First-principles data

Calculations on the second transition state in the aqueous cleavage of the Hf-O bond of Hf(OSiH3)2(OH)-OSiH3 (a cluster model of a silicate of Hf) by HF with H3O⁺ (3 further explicit waters, etchant at 1 mol/L, its parts already together, a path on which the metal first binds the new group; at this point: H transfer) with ωB97M-V/SMD//B3LYP-D4 yield a Hf–O(leaving group) Wiberg bond index of 0.45, a net atomic charge of the hafnium centre from intrinsic atomic orbitals of 1.77 e and an intrinsic atomic orbital (IAO) charge of the departing oxygen of -0.91 e.
Calculations on the first intermediate along the pathway for aqueous Hf–O cleavage by H<sub>3</sub>PO<sub>4</sub> in HfO<sub>2</sub> modeled as the Hf(OH)<sub>3</sub>-OHf(OH)<sub>3</sub> cluster (1 further explicit water, etchant at 1 mol/L, a path on which the metal first binds the new group; at this point: with the bond whole and a new group other than water on the metal) with ωB97M-V/SMD//B3LYP-D4 yield a Hf–O(leaving group) Wiberg bond index of 0.93, a net atomic charge of the hafnium centre from intrinsic atomic orbitals of 1.81 e and an intrinsic atomic orbital (IAO) charge of the departing oxygen of -0.84 e.
With ωB97M-V/SMD//B3LYP-D4, we obtain for the second transition state in the aqueous cleavage of the Hf-O bond of Hf(OH)3-OZr(OH)3 (a cluster model of doped or mixed HfO2) by H3PO4 (3 further explicit waters, etchant at 1 mol/L, a path on which the metal first binds the new group; at this point: H transfer) (remark: a structure keeps a stray imaginary mode) a Hf–O(leaving group) Wiberg bond index of 0.31 and an intrinsic atomic orbital (IAO) charge of the departing oxygen of -0.75 e.
Calculations on the second transition state in the aqueous cleavage of the Hf-O bond of Hf(OH)3-OHf(OH)3 (a cluster model of HfO2) by NH2OH (by its O) (3 further explicit waters, etchant at 1 mol/L, a path on which the metal first binds the new group; at this point: Hf-O breaks) with ωB97M-V/SMD//B3LYP-D4 yield a Hf–O(leaving group) Wiberg bond index of 0.05, a net atomic charge of the hafnium centre from intrinsic atomic orbitals of 1.77 e and an intrinsic atomic orbital (IAO) charge of the departing oxygen of -0.86 e.
Calculations on the first transition state of H<sub>2</sub>O<sub>2</sub>-mediated Hf-O bond cleavage in the HfO<sub>2</sub> cluster model Hf(OH)<sub>2</sub>F-OHf(OH)<sub>3</sub> in water, keeping the O-O bond of H<sub>2</sub>O<sub>2</sub> intact (3 further explicit waters, etchant at 1 mol/L, a path on which the metal first binds the new group; at this point: Hf-O forms) with ωB97M-V/SMD//B3LYP-D4 yield a Hf–O(leaving group) Wiberg bond index of 0.53, a net atomic charge of the hafnium centre from intrinsic atomic orbitals of 1.84 e, an intrinsic atomic orbital (IAO) charge of the departing oxygen of -0.81 e and a forming-bond Hf–O Wiberg index of 0.08.